With rigid-ion Morse (force field), we obtain for B8 BaO (ε_biax = -1% in the (10-10) plane) a V/N of 20.7 A^3/atom.